[EV93] AgSbS2 (Pnma), (100) surface, 12.3 Å film: ionisation energy = 5.13 eV
[PBEsol] Hf₃MnN (No. 63) (remark: without LO-TO splitting): highest Γ-point phonon frequency = 550 cm^-1
[PET-OMat-S (machine-learned potential)] Mn₂Rh₂CoIrSi₂ (No. 115): ΔE_mix vs. F4̄3m MnRhCoSi and F4̄3m MnRhIrSi = -6.801 meV per atom
[SG4] Y₅NiPb₃ (No. 193), neutral V_Pb center, 36 atoms/cell: density of states N(E) averaged over approximately E_F ± 0.4 eV = 0.813 states/eV per atom
[MACE-MPA-0 (machine-learned potential)] La5CS4 (I4/m): average volume per atom = 24.7 Å³ per atom
[r2SCAN] Sr₃GaO (No. 221): incompressibility = 44 GPa
[HISS] Na3H2I, (100) film, about 9 Å thick (on the ordered crystal's own axes), with Ag for the outermost Na: ionisation energy = 6.24 eV
[v2-sregTM] Sc8C2O (C2/m), neutral C interstitial, 33-atom cell: density of states N(E) averaged over approximately E_F ± 0.4 eV = 0.897 states/eV per atom